Br₂Cl₂MgTl₂ (I4/mmm, No. 139) / r²SCAN+rVV10, harmonic / r2SCAN-calculated lowest optical vibrational frequency at Γ (minus sign for imaginary modes): 29 cm-1 / frequency of the top phonon branch at Γ at the r2SCAN level, ignoring LO-TO splitting: 318 cm-1 / lowest wavenumber of the cell-doubling phonons calculated with r2SCAN (negative if imaginary): 11 cm-1 / frequency of the leading phonon instability in r²SCAN (negative, 0 if no mode is unstable): 0 cm-1 / highest lattice vibrational frequency from the r2SCAN meta-GGA: 344 cm-1 / mean vibrational frequency from the r²SCAN functional: 112 cm-1
CuNaTe (P4/nmm, No. 129), element: Cu / r²SCAN+rVV10, harmonic / r2SCAN-calculated lowest optical vibrational frequency at Γ (minus sign for imaginary modes): -26 cm-1 / frequency of the top phonon branch at Γ at the r2SCAN level, ignoring LO-TO splitting: 174 cm-1 / lowest wavenumber of the cell-doubling phonons calculated with r2SCAN (negative if imaginary): -31 cm-1 / frequency of the leading phonon instability in r²SCAN (negative, 0 if no mode is unstable): -31 cm-1 / highest lattice vibrational frequency from the r2SCAN meta-GGA: 189 cm-1